DFT results

| crystal | space group | case | measured | theory | remark | result |
|---|---|---|---|---|---|---|
| MgMnSeTe | #6 | uniaxial [001] strain of -1% | - | PET-OMat-S (machine-learned potential) | - | energy relative to the unstrained structure 0.547 meV/atom; axial stress under uniaxial loading (tensile positive) -0.762 GPa |
| MoS2 | - | sheet, +0.8% biaxial strain in its plane | - | REBO (force field) | without LO-TO splitting | top zone-centre optical mode 501 1/cm |
| wurtzite AlP | - | at p = 4 GPa | AlP (cubic, F-43m) at ambient pressure: smallest direct gap = 3.6 eV (4.2 K, at Γ point) | HSE06@PBE | - | calculated Eg (direct) 3.383 eV |
| PbHg6S7 | R3m | - | - | PBE | - | crystallographic density Dx 6.877 g/cc; mean nearest-neighbor separation 2.611 Å; lattice parameter along the a axis 4.265 Å; lattice constant c 75.18 Å; average Hg-site bond length (4 nearest neighbors) 2.604 Å |
| Sb4S3Te3 | C2/m | -1% biaxial strain in the (001) plane | - | PBE+D3(BJ) | - | cell volume per atom 28 Å^3/atom |
| In5GaP6 | #6 | using the In5GaAs6 cell parameters | - | PBE | - | mean nearest-neighbor separation 2.611 Å; average P-site bond length (4 nearest neighbors) 2.650 Å |
| wurtzite ZnSe | - | +1.5% (0001) biaxial strain, out-of-plane dimension fixed | - | PBEsol | - | lowest zone-centre optic mode frequency (negative when imaginary) 52.35 1/cm |
| bcc Fe | - | - | shear modulus = 81 GPa (298 K), Young's modulus = 210 GPa (99% Fe), C11 = 237 GPa (α, single crystal) | revPBE | - | N(E) within ~0.2 eV of EF 0.975 states/eV per atom; average Fermi velocity 3.844 10⁵ m/s; spin polarization ratio near the Fermi energy 44.81 %; modulus of rigidity (Hill average) 75.76 GPa; E_VRH 198.8 GPa; second-order elastic constant C11 255.4 GPa |